{"compound": "Ag3Mo3O9(AsO4)", "space_group": "P-1", "method": "DFT-r2SCAN", "nearest neighbours (As–O) [Å]": 1.68, "nearest neighbours (Mo–O) [Å]": 1.71, "nearest neighbours (Ag–O) [Å]": 2.21}
{"compound": "NaHg2F5", "space_group": "Cmcm", "method": "r2SCAN + SOC", "r2SCAN gap with the coupling [eV]": 1.81}
{"compound": "MgGa2I8", "space_group": "C2/m", "method": "r2SCAN shifted to the HSE06 gap + SOC", "refractive index at 589 nm (along b)": 2.11, "refractive index at 589 nm (at 23° from a)": 2.20, "refractive index at 589 nm (at 21° from c)": 2.24}
{"compound": "Ba3Al2Te6", "space_group": "C2/c", "method": "r2SCAN+rVV10", "mean electron effective mass [electron masses]": 0.86}